crystal & symmetry & method & remark & result \\
\hline
C$_{14}$H$_{8}$Se$_{2}$ & P2$_{1}$/c & DD-r2SCANH & - & computed electronic band gap 4.36 eV \\
Mg$_{3}$Mn$_{3}$Se$_{2}$Te$_{4}$ & P3m1 & LDA & doubtful: it includes the strain energy of another functional's geometry & ΔE$_{f}$ -0.31 eV per atom \\